DFT results

Within r2SCAN, the O atom (of those within 4 Å) whose 1s level changes most at an O vacancy holding one H (charge -1; with two electrons trapped on metals) in amorphous InGaZnO4 with a low mass density of 5.53 g cm⁻³ (remark: such values missed their lab check; a learned potential made the glass; some sites may ionize in a larger cell; some sites aren't minima in HSE06; some sites include a lasting rearrangement of the glass; most sites are probably less stable than at charge +1) is found to have a size of the quadrupole coupling C_Q of ¹⁷O (mean over 24 sites) of 4.03 MHz, a size of the quadrupole coupling C_Q of ¹⁷O (lowest of 24 sites) of 1.73 MHz, a size of the quadrupole coupling C_Q of ¹⁷O (highest of 24 sites) of 6.05 MHz, a scatter (1σ) of the size of the quadrupole coupling C_Q of ¹⁷O (over 24 sites) of 1.45 MHz, a size of the quadrupole coupling C_Q of ¹⁷O (mean over the 3 sites where it's bonded to 2 In and 1 Ga) of 4.83 MHz and a size of the quadrupole coupling C_Q of ¹⁷O (mean over the 6 sites where it's bonded to 1 In, 1 Ga and 1 Zn) of 4.73 MHz.

Within HSE06 on r2SCAN geometries, the O atom (of those within 4 Å) whose 1s level changes most at an O vacancy holding one H (charge -1; with two electrons trapped on metals) in indium gallium oxide (amorphous, 3 In per 1 Ga) (remark: such values missed their lab check; a learned potential made the glass; most sites may ionize in a larger cell; some sites include a lasting rearrangement of the glass; most sites are probably less stable than at charge +1) is found to have a size of the quadrupole coupling C_Q of ¹⁷O (mean over 9 sites) of 4.29 MHz, a size of the quadrupole coupling C_Q of ¹⁷O (lowest of 9 sites) of 2.41 MHz, a size of the quadrupole coupling C_Q of ¹⁷O (highest of 9 sites) of 6.00 MHz, a scatter (1σ) of the size of the quadrupole coupling C_Q of ¹⁷O (over 9 sites) of 1.28 MHz, a size of the quadrupole coupling C_Q of ¹⁷O (mean over the 4 sites where it's bonded to 2 In and 1 Ga) of 4.64 MHz and a size of the quadrupole coupling C_Q of ¹⁷O (mean over the 4 sites where it's bonded to 3 In) of 4.42 MHz.

A hydroxyl's O at interstitial H (charge +1) in amorphous-phase In2O3 was studied in r2SCAN (remark: such values missed their lab check; a learned potential made the glass; some sites aren't minima in HSE06; some sites include a lasting rearrangement of the glass), where its size of the quadrupole coupling C_Q of ¹⁷O (mean over 16 sites) equals 5.31 MHz, its size of the quadrupole coupling C_Q of ¹⁷O (lowest of 16 sites) equals 2.82 MHz, its size of the quadrupole coupling C_Q of ¹⁷O (highest of 16 sites) equals 6.54 MHz, its scatter (1σ) of the size of the quadrupole coupling C_Q of ¹⁷O (over 16 sites) equals 0.96 MHz, its size of the quadrupole coupling C_Q of ¹⁷O (mean over the 4 sites where it's bonded to 2 In) equals 5.38 MHz and its size of the quadrupole coupling C_Q of ¹⁷O (mean over the 11 sites where it's bonded to 3 In) equals 5.33 MHz.

Within r2SCAN, the O atom (of those within 4 Å) whose 1s level changes most at an O vacancy holding one H (charge -1; with two electrons trapped on metals) in indium gallium oxide (amorphous, 1 In per 2 Ga) (remark: such values missed their lab check; a learned potential made the glass; some sites may ionize in a larger cell; most sites are probably less stable than at charge +1) is found to have a size of the quadrupole coupling C_Q of ¹⁷O (mean over 5 sites) of 4.66 MHz, a size of the quadrupole coupling C_Q of ¹⁷O (lowest of 5 sites) of 2.73 MHz, a size of the quadrupole coupling C_Q of ¹⁷O (highest of 5 sites) of 6.25 MHz and a scatter (1σ) of the size of the quadrupole coupling C_Q of ¹⁷O (over 5 sites) of 1.38 MHz.